First-principles data

[r2SCAN meta-GGA] amorphous Ga-Zn-O with Ga:Zn = 1:1, 10 non-hydroxyl O atoms (those within 4 Å of the defect) at interstitial H (charge -1; as a hydroxyl; nearest metals Zn at 2.2 Å, Zn at 2.3 Å, Zn at 2.4 Å, Zn at 2.5 Å and Zn at 2.8 Å) (remark: not checked against measurements; a learned potential made the glass; metals trap two of the electrons; includes a lasting rearrangement of the glass; without the cell's charged background, about 0.2 eV higher per unit of positive charge): average initial-state O 1s core-level binding energy shift relative to the same atoms in the defect-free structure = 0.00 eV
[HSE06 hybrid DFT] monoclinic ZrO2 in P21/c, Si on Zr's site next to Si on Zr's site, charge +1, spin 1/2, about C1 symmetry, nucleus: Si with 4 O at 1.64 to 1.66 Å, part of the defect, 2.89 Å from the atom with the most spin: ∫(ρ↑ − ρ↓) dV over the atom's Voronoi cell = -0.004 electrons, local s-channel spin population (PAW-sphere projection) = -0.002 electrons, integrated p spin density inside the atomic PAW sphere = -0.004 electrons, d-orbital spin population in the atom's PAW sphere = 0.001 electrons